crystal, case, functional, remark, work function shift ΔΦ on coating [eV]
Ni(111) (clean surface), "ordered monolayer of the carboxylic acid C7HF5O2 (R-COOH → RCOO* + ½ H2, R = pentafluorophenyl), packing density 3.21 molecules/nm², 2 per supercell", r2SCAN+rVV10 on rev-vdW-DF2 geometries, this kind of calculation missed its lab check; such changes were mostly too negative, 0.13